Crystal, Symmetry, Case, Theory, Remark, Computed band gap Eg [eV], lab value
ScB2N3, "C2/m, #12", -, HSEsol, -, 0.00, -
InBNSb, "Pmm2, #25", -, rev-vdW-DF2, -, 0.00, -
ZrPtSe4, "P2/c, #13", (100) in-plane biaxial strain of -0.5%, HSE06@PBE, -, 0.89, -
strontium cerate (SrCeO3), "P3m1, #156", (0001) in-plane biaxial strain of -1.5%, DFT (PBE), -, 1.93, -
ZrPtS4, -, "2D sheet, uniaxially strained in-plane by -1%, normal to a shortest lattice vector", GFN1-xTB (tight binding), -, 0.73, -
La2YAlO6, "P4/mmm, #123", -, HSEsol, -, 3.23, -
In2GaAlO6, "P-6m2, #187", (0001) in-plane biaxial strain of +2.4%, PBE0@PBE, -, 3.96, -
NaZnCO3F, "P-6m2, #187", under 6 GPa pressure, HSE06@PBE, -, 4.24, -
YTaO4, P21, +1% biaxial strain in the (010) plane, HSE06@PBE, -, 5.11, unstrained YTaO4 (phase not stated): optical gap = 5.1 eV (absorbance spectrum)
wurtzite SiGe, "P6_3mc, #186", -1% [1-100] uniaxial strain, DFT (r2SCAN), -, 0.50, "Si0.5Ge0.5 (alloy, amorphous): optical gap = 1.45 eV (film, hydrogenated a-Si,Ge:H, about 50 at.% Ge, glow discharge, Tauc plot)"
PbNiCl4, "C2/m, #12", (100) in-plane biaxial strain of -3%, rev-vdW-DF2, -, 0.97, -
copper thiophosphate (Cu3PS4), "Pc, #7", -, WC, -, 0.00, -
rock salt germanium telluride, -, -, DFT-LDA, doubtful: the gap is so narrow that the bands may be crossed or inverted, 0.13, "GeTe (R3m): optical gap = 0.8 eV (crystalline, approximate absorption edge, probably Burstein-shifted above the true gap)"
InBiO2, "P4mm, #99", -, DFT (r2SCAN), -, 0.46, -
TaNbS5, "P1, #1", -, DFT (r2SCAN), -, 0.55, -
MoOs2Al, "Fm-3m, #225", -, DFT-LDA, -, 0.00, -